DFT results

Q: What does MACE-MPA-0 (machine-learned potential) give for the (110) surface of ZrAlC2 in P4/mmm (6.8 Å film)?
A: The surface energy is 1.3 J/m².

Q: What does RPBE give for TiSiC2 (11-20) in P63mc (film thickness 4.8 Å) (remark: doubtful: it includes the strain energy of another functional's geometry)?
A: The surface energy is 1.9 J/m².

Q: What does PET-OMAD-S+D3(BJ) (machine-learned potential) give for B2Te5 (100) in I4/m (film thickness 11.5 Å)?
A: The surface energy is 0.6 J/m².

Measurements on Fe (phase not stated) find a mean surface energy of 2.08 J/m² (at the melting point).
Task: estimate the DFT-PBE result for Fe (001) in Fm-3m (film thickness 5.1 Å) (remark: doubtful).
Answer: surface energy 3.5 J/m²

Task: estimate the EAM (force field) result for TaWMo (11-20) in P3m1 (film thickness 6.8 Å).
Answer: surface energy 2.3 J/m²

Q: What does PBE+D3 give for matlockite-type LaOCl (101) (film thickness 14.2 Å) (remark: doubtful: it includes the strain energy of another functional's geometry)?
A: The surface energy is 1.0 J/m².

Task: estimate the DFT-PBEsol result for chalcopyrite-type ZnSnSb2 (110) (film thickness 6.7 Å).
Answer: surface energy 0.5 J/m²

Q: What does DFT-PBE give for AgO (001) in I41/a (film thickness 6.9 Å) (remark: doubtful: it includes the strain energy of another functional's geometry)?
A: The surface energy is 0.6 J/m².

Q: What does DFT-PBEsol give for CSi7 (11-20) in P3m1 (film thickness 5.4 Å)?
A: The surface energy is 1.0 J/m².

Task: estimate the DFT-PBE result for Hf3SiO8 (010) in Cmmm (film thickness 9.9 Å) (remark: doubtful: it includes the strain energy of another functional's geometry).
Answer: surface energy 1.0 J/m²

Task: estimate the SCAN result for the (11-20) surface of MgCdSe2 in P3m1 (8.6 Å film) (remark: doubtful: it includes the strain energy of another functional's geometry).
Answer: surface energy 0.4 J/m²

Q: What does PBEsol+D3(BJ) give for the (100) surface of CaZnBiF in P4/nmm (8.4 Å film) (remark: doubtful: it includes the strain energy of another functional's geometry)?
A: The surface energy is 0.8 J/m².

Task: estimate the DFT-PBEsol result for WP (100) in I41md (film thickness 8.0 Å).
Answer: surface energy 2.6 J/m²

Q: What does PET-OMat-S (machine-learned potential) give for MnCu (11-20) in R-3m (film thickness 5.1 Å) (remark: not the ground state)?
A: The surface energy is 1.7 J/m².

Task: estimate the r2SCAN+rVV10 result for the (110) surface of B2 RuTi in Pm-3m (8.7 Å film) (remark: doubtful: it includes the strain energy of another functional's geometry).
Answer: surface energy 3.1 J/m²

Task: estimate the DFT-PBEsol result for the (110) surface of WMoN in I41md (6.0 Å film).
Answer: surface energy 3.0 J/m²

Task: estimate the MACE-MPA-0 (machine-learned potential) result for CoAl2 (001) in P2/m (film thickness 12.7 Å).
Answer: surface energy 1.6 J/m²

Task: estimate the DFT-r2SCAN result for CsTlClI (110) in P4mm (film thickness 3.4 Å).
Answer: surface energy 0.1 J/m²

Task: estimate the PW91 result for Al2GaB3N3P3 (10-10) in P31m (film thickness 4.8 Å) (remark: doubtful: it includes the strain energy of another functional's geometry).
Answer: surface energy 1.3 J/m²

Task: estimate the DFT-PBEsol result for BaAsBr (010) in Cc (film thickness 9.8 Å) (remark: doubtful: the cells may differ in a second way, such as a distortion that only some of them made, so their differences needn't come from the stated change).
Answer: surface energy -0.1 J/m²

Task: estimate the PW91 result for the (010) surface of PtNiGeSi in Pmc21 (11.8 Å film) (remark: doubtful: it includes the strain energy of another functional's geometry).
Answer: surface energy 1.6 J/m²

Q: What does rVV10 give for wurtzite CdSe (10-10) (film thickness 14.8 Å) (remark: doubtful: it includes the strain energy of another functional's geometry)?
A: The surface energy is 0.4 J/m².

Q: What does MACE-MPA-0 (machine-learned potential) give for TiAl2 (010) in Cmmm (film thickness 12.1 Å)?
A: The surface energy is 1.7 J/m².

Q: What does DFT (LDA) give for polar orthorhombic HfO2 (100) in Pca21 (film thickness 10.5 Å) (remark: doubtful: it includes the strain energy of another functional's geometry)?
A: The surface energy is 1.9 J/m².

Q: What does DFT (LDA) give for Cd3ZnS2Se2 (010) in Cm (film thickness 6.3 Å) (remark: doubtful: it includes the strain energy of another functional's geometry)?
A: The surface energy is 0.5 J/m².

Task: estimate the PBE+D3(BJ) result for B8 AlAs (11-20) (film thickness 9.4 Å) (remark: doubtful: it includes the strain energy of another functional's geometry).
Answer: surface energy 1.1 J/m²

Q: What does DFT (LDA) give for PtNiSi2 (010) in Pmc21 (film thickness 5.7 Å)?
A: The surface energy is 2.4 J/m².

Q: What does DFT-PBEsol give for MgSiN2 (11-20) in R3m (film thickness 4.6 Å)?
A: The surface energy is 1.4 J/m².

Task: estimate the MACE-MPA-0 (machine-learned potential) result for PdPTe (010) in Cm (film thickness 7.3 Å) (remark: doubtful).
Answer: surface energy 0.3 J/m²

Q: What does DFT (LDA) give for the (100) surface of Ni2InSb in Pmn21 (3.8 Å film) (remark: doubtful: it includes the strain energy of another functional's geometry)?
A: The surface energy is 1.2 J/m².

Measurements on ZnTe (F-43m) find a surface energy of 0.56 J/m² ((110) face, fracture energy, fracture experiments).
Task: estimate the DFT-PBE result for wurtzite ZnTe (10-10) (film thickness 14.8 Å).
Answer: surface energy 0.2 J/m²

Q: What does DFT-PBEsol give for WMoN2 (11-20) in P3m1 (film thickness 5.8 Å)?
A: The surface energy is 1.6 J/m².